Mo3Si (Pm-3n, cubic), Cr3Si-type, uniaxial tension along [100], other stress components relaxed / DFT-r2SCAN (remark: past the first instability in r2SCAN) / shortest Mo–Mo bond length at peak stress among bonds present in the unstrained crystal 2.29 Å / length of the longest original Mo–Mo bond at the stress maximum 3.24 Å / min. Mo-Si distance at max. stress (neighbors defined at zero strain) 2.58 Å / longest Mo-Si distance at maximum stress among pairs that are neighbours in the undeformed lattice 3.44 Å